| Crystal | Symmetry | Case | Functional | Remark | Result |
|---|---|---|---|---|---|
| TiNbSi4 | Amm2, orthorhombic | neutral antisite Nb on the Si sublattice (site 4 of 4), periodic cell with 30 atoms | GGA-PBEsol | - | mean radial displacement of the defect's first coordination shell (positive outward) 0.072 Å; maximum host-atom displacement Δr_max 0.165 Å |
| GaAl2P2As | Imm2 | (010) surface, 17.8 Å film | r²SCAN | - | ionisation energy 5.56 eV |
| ordered MoS0.5Se1.5 | P3m1, trigonal | Fe substitutional on Mo (next to 6 Se), site fraction 1/8 | DFT-LDA | doubtful: it includes the strain energy of another functional's geometry | energy of substitution 2.35 eV |
| BST50 (BaSrTi2O6) | Pm, monoclinic | neutral antisite Sr on the Ti sublattice, periodic cell with 30 atoms | GGA-PBEsol | - | mean radial displacement of the defect's first coordination shell (positive outward) 0.240 Å; maximum host-atom displacement Δr_max 0.785 Å |
| spinel MgAl2Se4 | - | - | SevenNet-l3i5 (machine-learned potential) | - | Voigt-Reuss-Hill Poisson ratio ν_VRH 0.331; polycrystalline longitudinal sound velocity 4.875 km s⁻¹; transverse sound velocity vt of the polycrystalline aggregate 2.450 km s⁻¹; Debye temperature from elastic wave velocities 288.8 K |
| ordered In0.5Ga0.5S | P63mc, hexagonal | - | rVV10 | - | stiffness matrix element C13 13.08 GPa; stiffness matrix element C33 42.47 GPa; stiffness matrix element C44 9.03 GPa; Voigt-Reuss-Hill Poisson ratio ν_VRH 0.275 |
| InGa2P3 | P3m1, trigonal | neutral O at an interstitial site, 24-atom supercell, referenced to the pure elements | GGA-PBEsol | - | formation enthalpy -1.58 eV |
| LiAgReI6 | R3, rhombohedral | 2D sheet, layer count 1 | HSE06@PBE | - | net magnetic moment μ 0.33 μ_B/atom |
| alpha′-Ag3In | Pm-3m | Cd substituting for In, 1 in 8 | optB86b-vdW | doubtful: it includes the strain energy of another functional's geometry | energy of substitution -0.16 eV |
| δ′-niobium nitride | P63/mmc, hexagonal | Ti substitutional on Nb, x_Ti = 12.5% | GGA-PBE | - | average DOS within approximately ±0.4 eV of the Fermi level 0.280 states/eV per atom |
| ordered AlP0.875Sb0.125 | Cm, monoclinic | - | SevenNet-0 (machine-learned potential) | - | formation energy from the elements -0.56 eV atom⁻¹ |
| BaLaCuBO5 | P4bm, tetragonal | - | GGA-PBEsol | - | formation energy from the elements -2.59 eV atom⁻¹ |